At the DFT-HSE06 level, CrTaC (P3m1) shows a computed energy band gap of 0.00 eV.
According to DFT-HSE06, YLaMg4 (F-43m) has a mean atomic volume of 27.3 Å3/atom.